r²SCAN run on rhombohedral BaY2ReIrH12 [#160] finished: net magnetic moment μ = 0.00 μB per atom